Simulation summary

According to HSE06, F in an interstitial position in ZrSiO4 (No. 141) (remark: this charge state isn't settled) has a shortest F–Si separation, defect charge +2 of 1.62 Å.